DFT results

Q: What does PET-OMat-S (machine-learned potential) give for a free-standing 2D crystal of LiBr (+1.6% in-plane biaxial strain)?
A: The energy difference ΔE with respect to the unstrained lattice is 1.868 meV/atom and the average in-plane stress σ_2D (+ tensile, − compressive) is 0.452 N/m.

Task: estimate the DFT (PBE) result for RbC8 (Fddd, #70) (under uniaxial strain of -2.25% in the [010] direction).
Answer: energy difference ΔE with respect to the unstrained lattice 12.35 meV/atom and uniaxial stress (+ tensile, − compressive) -13.05 GPa

Q: What does GFN1-xTB (tight binding) give for 2H-WSe2 (-1.5% (0001) biaxial strain)?
A: The energy difference ΔE with respect to the unstrained lattice is 5.487 meV/atom and the average in-plane normal stress (+ tensile, − compressive) is -3.192 GPa.

Task: estimate the SevenNet-l3i5 (machine-learned potential) result for RuHfSr2O6 (I4/m, #87) (under uniaxial strain of +1.2% in the [110] direction).
Answer: energy difference ΔE with respect to the unstrained lattice 1.397 meV/atom and uniaxial stress (+ tensile, − compressive) 2.810 GPa

Task: estimate the DFT (r2SCAN) result for Cd2SSe (P-4m2, #115) (+3% (001) biaxial strain).
Answer: energy difference ΔE with respect to the unstrained lattice 6.107 meV/atom and average in-plane normal stress (+ tensile, − compressive) 1.202 GPa

Task: estimate the PBE+D3 result for Al2PSb (P-4m2, #115) (under uniaxial strain of -2.4% in the [100] direction).
Answer: energy difference ΔE with respect to the unstrained lattice 4.577 meV/atom and uniaxial stress (+ tensile, − compressive) -2.470 GPa

Task: estimate the DFT (PBEsol) result for InSc5N6 (C2/m, #12) (-0.5% (100) biaxial strain).
Answer: energy difference ΔE with respect to the unstrained lattice 0.889 meV/atom and average in-plane normal stress (+ tensile, − compressive) -2.292 GPa

Task: estimate the SevenNet-l3i5+D3(BJ) (machine-learned potential) result for Ge2SiN4 (P21/m, #11) (under biaxial strain of -2.4% in the (010) plane, other dimensions fixed).
Answer: energy difference ΔE with respect to the unstrained lattice 20.28 meV/atom and average in-plane normal stress (+ tensile, − compressive) -12.02 GPa

Task: estimate the SevenNet-l3i5 (machine-learned potential) result for Cr4S3Se3 (R3) (-0.8% uniaxial strain along [0001]).
Answer: energy difference ΔE with respect to the unstrained lattice 0.178 meV/atom and uniaxial stress (+ tensile, − compressive) -0.364 GPa

Q: What does DFT (r2SCAN) give for IrTaBa2O6 (P4/mmm, #123) (+4.5% (001) biaxial strain)?
A: The energy difference ΔE with respect to the unstrained lattice is 60.46 meV/atom and the average in-plane normal stress (+ tensile, − compressive) is 14.63 GPa.

Task: estimate the DFT (PBE) result for SnZnO3 (C2/m, #12) (under uniaxial strain of +2.4% in the [010] direction) (remark: doubtful: it includes the strain energy of another functional's geometry).
Answer: energy difference ΔE with respect to the unstrained lattice -2.833 meV/atom

Task: estimate the DFT (r2SCAN) result for SnPI (Cm, #8) (+1.12% [010]/[001] shear strain).
Answer: energy difference ΔE with respect to the unstrained lattice 0.194 meV/atom and τ_shear 0.172 GPa

Q: What does RPBE give for Ni2GeSi (P21/m, #11) (under biaxial strain of +1.6% in the (100) plane, other dimensions fixed) (remark: doubtful)?
A: The energy difference ΔE with respect to the unstrained lattice is 5.513 meV/atom.

Q: What does SevenNet-0 (machine-learned potential) give for NaNbO3 (R3m) (+1.5% biaxial strain in the (0001) plane, other dimensions held)?
A: The energy difference ΔE with respect to the unstrained lattice is 5.347 meV/atom and the average in-plane normal stress (+ tensile, − compressive) is 4.209 GPa.

Q: What does DFT (r2SCAN) give for Ta2O5 (Pmmn) (+0.75% biaxial strain in the (001) plane) (remark: doubtful: it includes the strain energy of another functional's geometry)?
A: The energy difference ΔE with respect to the unstrained lattice is 0.569 meV/atom.

Q: What does SevenNet-0 (machine-learned potential) give for MnPO4 (Cmcm, #63) (-1% (001) biaxial strain)?
A: The energy difference ΔE with respect to the unstrained lattice is 1.271 meV/atom and the average in-plane normal stress (+ tensile, − compressive) is -1.822 GPa.

Task: estimate the DFT (PBE) result for NbTaP2 (Imm2, #44) (under uniaxial strain of -0.5% in the [010] direction).
Answer: energy difference ΔE with respect to the unstrained lattice 0.357 meV/atom and uniaxial stress (+ tensile, − compressive) -1.277 GPa

Q: What does SevenNet-l3i5 (machine-learned potential) give for Zn2Mg3O5 (R-3m, #166) (under uniaxial strain of -1.5% in the [0001] direction)?
A: The energy difference ΔE with respect to the unstrained lattice is 1.659 meV/atom and the uniaxial stress (+ tensile, − compressive) is -3.551 GPa.

Q: What does PET-OMAD-S (machine-learned potential) give for erniggliite (Tl2As2SnS6) (under biaxial strain of +2.4% in the (0001) plane, other dimensions fixed)?
A: The energy difference ΔE with respect to the unstrained lattice is 9.064 meV/atom and the average in-plane normal stress (+ tensile, − compressive) is 2.304 GPa.

Q: What does DFT (PBEsol) give for Ta2YLaO8 (P2, #3) (+1.6% [001] uniaxial strain, lateral dimensions fixed)?
A: The energy difference ΔE with respect to the unstrained lattice is 2.622 meV/atom and the uniaxial stress (+ tensile, − compressive) is 4.465 GPa.

Q: What does PET-MAD-S 1.6 (machine-learned potential) give for InAlSb2 (P3m1) (+0.75% uniaxial strain along [11-20])?
A: The energy difference ΔE with respect to the unstrained lattice is 0.347 meV/atom and the uniaxial stress (+ tensile, − compressive) is 0.479 GPa.

Q: What does PBE+D3(BJ) give for Mg2Br3I (P3m1, #156) (+3% [11-20] uniaxial strain, lateral dimensions fixed)?
A: The energy difference ΔE with respect to the unstrained lattice is 4.044 meV/atom and the uniaxial stress (+ tensile, − compressive) is 1.550 GPa.

Q: What does PET-MAD-S 1.6+D3(BJ) (machine-learned potential) give for Bi2Sb2S3Te3 (Cm) (-0.75% uniaxial strain along [010])?
A: The energy difference ΔE with respect to the unstrained lattice is 0.260 meV/atom and the uniaxial stress (+ tensile, − compressive) is -0.385 GPa.

Q: What does DFT (r2SCAN) give for Ni3GeSi2 (Pm) (-2% uniaxial strain along [001]) (remark: doubtful: the k-mesh, or the interpolation on it, may be too coarse)?
A: The energy difference ΔE with respect to the unstrained lattice is 0.989 meV/atom and the uniaxial stress (+ tensile, − compressive) is 0.185 GPa.

Task: estimate the SevenNet-0 (machine-learned potential) result for SnNiAg2 (Pm, #6) (+1.2% (001) biaxial strain).
Answer: energy difference ΔE with respect to the unstrained lattice 1.029 meV/atom and average in-plane normal stress (+ tensile, − compressive) 0.757 GPa

Task: estimate the CHGNet 0.3.0 (machine-learned potential) result for LiLa2FeO6 (R-3) (+2.4% biaxial strain in the (0001) plane, other dimensions held).
Answer: energy difference ΔE with respect to the unstrained lattice 8.939 meV/atom and average in-plane normal stress (+ tensile, − compressive) 4.673 GPa

Task: estimate the PET-MAD-S 1.6 (machine-learned potential) result for Zr3Pb2CaO9 (P4mm, #99) (under biaxial strain of -1.5% in the (001) plane, other dimensions fixed).
Answer: energy difference ΔE with respect to the unstrained lattice 6.837 meV/atom and average in-plane normal stress (+ tensile, − compressive) -5.215 GPa

Task: estimate the MACE-MPA-0 (machine-learned potential) result for InGa2AlO6 (R3) (-0.5% biaxial strain in the (0001) plane).
Answer: energy difference ΔE with respect to the unstrained lattice 0.608 meV/atom and average in-plane normal stress (+ tensile, − compressive) -1.957 GPa

Q: What does rigid-ion Morse (force field) give for TiZrBa2O6 (Amm2, #38) (+2.25% [010]/[100] shear strain) (remark: doubtful)?
A: The energy difference ΔE with respect to the unstrained lattice is 2.221 meV/atom and the τ_shear is 2.283 GPa.

Task: estimate the DFT (PBEsol) result for TiSO5 (Pnma, #62) (under biaxial strain of +1.6% in the (001) plane, other dimensions fixed).
Answer: energy difference ΔE with respect to the unstrained lattice 4.699 meV/atom and average in-plane normal stress (+ tensile, − compressive) 3.881 GPa

Task: estimate the DFT (r2SCAN) result for CuAlTi2O6 (R3) (-2% uniaxial strain along [1-100]).
Answer: energy difference ΔE with respect to the unstrained lattice 3.117 meV/atom and uniaxial stress (+ tensile, − compressive) -5.126 GPa

Q: What does r2SCAN+rVV10 give for Pb3SiS8 (R-3m, #166) (+1.6% (0001) biaxial strain) (remark: doubtful: it includes the strain energy of another functional's geometry)?
A: The energy difference ΔE with respect to the unstrained lattice is -0.079 meV/atom.